Computed values

We ran r²SCAN+rVV10 on the band of the Si-O stretch of OH bonded to Si (mixed with the motion of the slab's own bonds; the lower in wavenumber of 2 such; 2 modes per cell) at the reacting site after the step O-H* + SiMe3(NC4H8) → O-SiMe2(NC4H8)* + CH4 on hydroxylated (101) face of α-cristobalite SiO<sub>2</sub> with 4.9 OH nm⁻² present as single silanols (1.6 nm² cell) (remark: such values missed their lab check in r2SCAN+rVV10; the product may have lower forms) and found that its intensity-weighted band center in the harmonic approximation is 911 cm⁻¹ and its harmonic frequency ω of the deuterated analog (D for H) is 871 cm⁻¹.